trigonal Sn2CGe (P3m1) / GGA-PBE / density 5.886 g/cm³ / mean distance to the nearest neighbour 2.349 Å / lattice constant a 3.953 Å / lattice constant c 6.712 Å / mean distance from the Sn site to its first shell of neighbours 2.329 Å
orthorhombic IrSbSe (Pca21) / GGA-PBEsol / density 11.02 g/cm³ / mean distance to the nearest neighbour 2.547 Å / lattice constant a 6.190 Å / lattice constant b 6.185 Å / lattice constant c 6.185 Å / mean distance from the Se site to its 4 nearest neighbours 2.561 Å [experiment: IrSbSe (pyrite type, P213): density = 11.04 g/cm³ (298 K, ordered, X-ray density)]
orthorhombic HfNb3O8 (Immm) / r²SCAN / density 6.742 g/cm³ / mean distance to the nearest neighbour 2.024 Å / lattice constant a 6.056 Å / lattice constant b 6.826 Å / lattice constant c 6.974 Å / mean distance from the Nb site to its 6 nearest neighbours 2.053 Å
BaGe4 (I4/mmm) / GGA-PBEsol / density 6.013 g/cm³ / mean distance to the nearest neighbour 2.835 Å / lattice constant a 4.714 Å / lattice constant c 10.63 Å / mean distance from the Ge site to its first shell of neighbours 2.679 Å